PBE gives YCu2BS4 (Ama2) a total magnetic moment per atom of 0.00 μ_B/atom.
r²SCAN predicts that Zr2PTe2 (R-3m, rhombohedral) has a total magnetic moment per atom of 0.00 μ_B/atom.
r2SCAN+rVV10 gives SrBrCl (P3m1, trigonal) a total magnetic moment per atom of 0.00 μ_B/atom.
r²SCAN gives Na3Li2AlSi2O8 (Cmce, orthorhombic) a total magnetic moment per atom of 0.00 μ_B/atom.
r2SCAN+rVV10 gives CuHg2Te2I (Cmc21, orthorhombic) a total magnetic moment per atom of 0.00 μ_B/atom.
r2SCAN+rVV10 gives thallium indium telluride (Tl5InTe3) (P31m, trigonal) a total magnetic moment per atom of 0.00 μ_B/atom.
r2SCAN+U gives calcium iron oxide (Ca3Fe2O5) (Imm2, orthorhombic) a total magnetic moment per atom of 0.00 μ_B/atom.
r²SCAN predicts that orthorhombic Li2NiO2 has a total magnetic moment per atom of 0.00 μ_B/atom.
r2SCAN+U gives Rb5Co2F12 (P4/m) (remark: the magnetic order is undecided) a total magnetic moment per atom of 0.26 μ_B/atom.
r2SCAN+U gives MnMoO4F2 (P1) a total magnetic moment per atom of 0.00 μ_B/atom.
r²SCAN gives potassium magnesium arsenide (KMg2As2) (I4/mmm, tetragonal) a total magnetic moment per atom of 0.00 μ_B/atom.
r²SCAN predicts that Ba3Ir4Ge4 (I-43m) has a total magnetic moment per atom of 0.00 μ_B/atom.
r²SCAN predicts that silver iron oxide (AgFe3O6) (R3, rhombohedral) has a total magnetic moment per atom of 0.30 μ_B/atom.
r²SCAN gives hafnium nickel phosphide (HfNiP) (P63/mmc, hexagonal) a total magnetic moment per atom of 0.00 μ_B/atom.
PBE predicts that lithium manganese germanide (LiMnGe) (F-43m, cubic) has a total magnetic moment per atom of 1.25 μ_B/atom.
r²SCAN predicts that Sr2CaAs2 (Cmc21) has a total magnetic moment per atom of 0.00 μ_B/atom.